Computed values

r2SCAN+U gives monoclinic MnCs2As2O6 [P21] a maximum local magnetic moment of 4.09 Bohr magnetons, a saturation magnetisation μ_0M_s of 0.00 T and a min(E_non-FM) − EFM of -2.9 meV per magnetic atom.

r2SCAN+rVV10 predicts that trigonal MnTe2 [P-3m1] has a maximum local magnetic moment of 3.68 Bohr magnetons, a saturation magnetisation μ_0M_s of 0.46 T, a magnitude of the spin polarisation P at the Fermi energy of 68 % and a min(E_non-FM) − EFM of 72 meV per magnetic atom. Measurements on MnTe2 (cubic, Pa-3) find an ordered moment of 5 μB (for Mn, 4.2 K).